Calculated properties

NaMo<sub>6</sub>Cl<sub>13</sub>(100) (#2) (Na-terminated, with Cl beneath, from the bulk band edges) was studied in HSE06, where its electron affinity (EA) equals 3.47 eV. The (10-10) surface of RbYTe2 (P63/mmc) (ending in Rb (out of RbTe2) over 2 Te (out of RbTe2) and 2 Y, from the bulk band edges) was studied in HSE06, where its electron affinity (EA) equals 2.39 eV. K<sub>2</sub>MoOCl<sub>5</sub>(011) (#62) (KCl-terminated, with Cl and OCl beneath, from the bulk band edges) was studied in HSE06, where its electron affinity (EA) equals 3.86 eV. InGa<sub>3</sub>Sb<sub>4</sub>(210) (#215) (terminated by half a layer of InGa, with Sb beneath, from the bulk band edges) was studied in r2SCAN+rVV10, where its electron affinity (EA) equals 4.37 eV. RuIn<sub>3</sub>(100) (#136) (terminated by 2 In, with RuIn<sub>2</sub> beneath, from the bulk band edges) was studied in HSE06, where its electron affinity (EA) equals 3.94 eV. Within HSE06, InGa<sub>2</sub>Cl<sub>7</sub>(100) (#33) (Cl-terminated, with Cl, Cl and InGa beneath, from the bulk band edges) is found to have an electron affinity (EA) of 2.70 eV. Within r2SCAN+rVV10, PdPS(100) (#60) (S-terminated, with Pd beneath, from the bulk band edges) is found to have an electron affinity (EA) of 4.75 eV. Ruddlesden–Popper Ca<sub>3</sub>Mn<sub>2</sub>O<sub>7</sub>(100) (#36) (O-terminated, with Ca beneath, from the bulk band edges) was studied in r2SCAN+U, where its electron affinity (EA) equals 2.80 eV.